Simulation summary

## hexagonal gadolinium(III) oxide in P-3m1, trigonal, (10-10) plane strained biaxially by +1%
r2SCAN meta-GGA results
magnetization M: 2.8 Bohr magnetons per atom

## SrCuMnGe2 in I-4m2, +1% uniaxial strain along [001]
HSE06 hybrid DFT results
magnetization M: 0.8 Bohr magnetons per atom

## MnRh4CuGa2 in P4/mmm, tetragonal
DFT (PBEsol) results
magnetization M: 0.5 Bohr magnetons per atom

## Ni5PtAl2 in I4/mmm
HSE06 hybrid DFT results
magnetization M: 0.3 Bohr magnetons per atom

## Fe5Al3 in Im-3m, cubic
r2SCAN meta-GGA results
magnetization M: 1.5 Bohr magnetons per atom

## UAs in Pm-3m
DFT-LDA results
magnetization M: 1.2 Bohr magnetons per atom

## LiVPO5 in Aem2, orthorhombic
revTPSS results
magnetization M: 0.1 Bohr magnetons per atom

## Tl4MnPbF12 in R-3m, rhombohedral, under 6 GPa
DFT (PBEsol) results
magnetization M: 0.2 Bohr magnetons per atom

## CrGa in Pm-3m, cubic, -0.8% [111] uniaxial strain
AM05 results
magnetization M: 0.0 Bohr magnetons per atom

## TaMnPt6 in P4/mmm, tetragonal
DFT (PBEsol) results
magnetization M: 0.6 Bohr magnetons per atom

## CrPd2Zn6 in C2/m, monoclinic, constrained to the CrPd2Au6 lattice
r2SCAN meta-GGA results
magnetization M: 0.5 Bohr magnetons per atom

## GdNi2P2 in I4/mmm, tetragonal, +0.8% [100] uniaxial strain
DFT (PBEsol) results
magnetization M: 1.4 Bohr magnetons per atom

## Fe-langasite Sr3Fe3Si2SbO14, magnetic ordering: UUD
r²SCANh results
magnetization M: 0.2 Bohr magnetons per atom

## HfCr2TiN2 in Pm
HSE06 hybrid DFT results
remark: doubtful
magnetization M: 0.3 Bohr magnetons per atom

## La3Co2N6 in I4/mmm, tetragonal
DFT (PBEsol) results
magnetization M: 0.2 Bohr magnetons per atom

## LaCrCl2F4 in I4/mmm, tetragonal, in the ferromagnetic phase
PBEsol+U results
magnetization M: 0.4 Bohr magnetons per atom

## CoAgCu3 in R3m, -2% biaxial strain in the (0001) plane
vdW-DF-C09 results
magnetization M: 0.3 Bohr magnetons per atom

## VMo2TaSe8 in P3m1, trigonal, +1.5% [11-20] uniaxial strain
DFT-LDA results
magnetization M: 0.1 Bohr magnetons per atom

## Cr3Au7 in C2/m
r2SCAN meta-GGA results
remark: not the ground state
magnetization M: 1.3 Bohr magnetons per atom

## MnCd2Bi3S6 in C2/m, on the lattice of MnCo2Bi3S6
HSE06 hybrid DFT results
magnetization M: 0.2 Bohr magnetons per atom

## MnNbSe3 in P21/m, monoclinic, constrained to the MnVSe3 lattice
HSE06 hybrid DFT results
magnetization M: 0.0 Bohr magnetons per atom

## CrV2CN2 in Fmmm, +1% biaxial strain in the (001) plane, other dimensions held
BEEF-vdW results
magnetization M: 0.0 Bohr magnetons per atom

## Ta2MnS2Se4 in P3m1, spins alternating (10-10) planes
r²SCAN+rVV10 results
magnetization M: 0.0 Bohr magnetons per atom

## VOH3 in Aem2, orthorhombic
r²SCAN+D3(BJ) results
magnetization M: 0.4 Bohr magnetons per atom